{"formula": "HfSnS2Se2", "sg": "Cm", "case": "sheet, 1 layer", "xc": "DFT (PBEsol)", "DOS near EF (about ±0.2 eV) [states/eV per atom]": 0.179}